DFT results

crystal  symmetry  system  functional  remark  result
Cd6HfO8  Fm-3m  on the lattice of Ca6HfO8  r²SCAN+D3(BJ)  doubtful  static dielectric constant κ 17.7
tetragonal LaTiAu2Ga  I-4m2  -  r²SCAN  -  room-temperature resistivity 108.1 uOhm cm
tetragonal Cs2GeF2Cl4  I4/mmm  under biaxial strain of +1% in the (001) plane  SevenNet-l3i5 (machine-learned potential)  -  atomic volume 30.3 Å3/atom
trigonal PbSi5C6  P31m  -  GGA-PBEsol  -  min. optical phonon freq. at Γ (imag. as negative) 156.3 1/cm; average high-frequency dielectric constant 8.498; average lattice thermal conductivity at 300 K 118.4 W m-1 K-1; 300 K lattice thermal conductivity (LTC) transverse to the c axis 114.0 W m-1 K-1; c-axis κ_lat at 300 K 127.3 W m-1 K-1; mean phonon thermal conductivity κ_ph at 300 K, excluding phonon-isotope scattering 123.9 W m-1 K-1
tetragonal TiZn2Sb  P4/mmm  -  PET-OMAD-S (machine-learned potential)  -  ΔH_f -0.17 eV per atom
tetragonal BaLaV2O5  P4/mmm  -  r²SCAN+D3(BJ)-ATM  -  total magnetic moment per atom 0.49 Bohr magnetons per atom
TeBr3  Cm  at 1 GPa  HSE06+D3  without LO-TO splitting  maximum zone-center phonon frequency (no LO-TO splitting) 239 1/cm
orthorhombic InGa3PSb2As  Pmm2  -  PET-MAD-S 1.6 (machine-learned potential)  -  longitudinal acoustic velocity (polycrystalline average) 4.312 km s⁻¹; aggregate shear-wave velocity V_S 2.470 km s⁻¹; Debye temperature from elastic constants 274.1 K